r2SCAN gives Na6GaF12 [R-3] a ΔE_hull of 31 meV atom⁻¹, a cohesive energy of 3.54 eV per atom and a volumetric mass density of 2.92 g/cm³.
r2SCAN gives tetragonal AgPtF₄ [#140] a ΔE_hull of 89 meV atom⁻¹, a cohesive energy of 3.31 eV per atom, a volumetric mass density of 7.45 g/cm³ and a ΔH_f (incl. SOC) of -1.323 eV per atom.